Compound; Symmetry; Case; Method; Approximate W share of the projected DOS at the Fermi level [%]; Approximate Si share of the projected DOS at the Fermi level [%]; Approximate N share of the projected DOS at the Fermi level [%]
WSi₂; I4/mmm; N atoms randomly occupying interstitial sites, N_defects/N_sites = 3.2/100; r2SCAN on PBEsol geometries; 84; 14; 2